First-principles data

MoNbAl4 (P2), P = 10 GPa / PBEsol / calculated band gap: 0.00 eV